Simulation summary

With r2SCAN+rVV10, we obtain for a sheet of 10H-PbI2 (P3m1) (1 layer) an electron affinity (EA) of 3.71 eV. With DFT-PBEsol, we obtain for a neutral Se vacancy defect (Vac_{Se}) (next to 3 Bi and 3 In) in a sheet of BiInSe3 (35-atom cell) (remark: doubtful) an electron affinity (EA) of 4.54 eV.